Task: estimate the EAM (force field) result for the (1 0 0) tetragonal PtAgCu2 surface [I4/mmm, tetragonal] (6.0 Å thick film).
Answer: surface formation energy 1.66 J/m2

Task: estimate the DFT-PBEsol result for a neutral Pt-on-Au antisite (site 1 of 2) in tetragonal YPtAu2 [I-4m2, tetragonal] (36-atom supercell, referenced to the pure elements).
Answer: formation enthalpy -0.51 eV

Q: What does r²SCAN+rVV10 give for the (1 0 0) tetragonal Rh2PdSn surface [I4/mmm, tetragonal] (4.1 Å thick film) (remark: doubtful: it includes the strain energy of another functional's geometry)?
A: The surface formation energy is 2.04 J/m2.

Task: estimate the r²SCAN+SOC result for the (110) surface of SrCa2Au [P4mm] (8.0 Å film).
Answer: electron work function 2.70 eV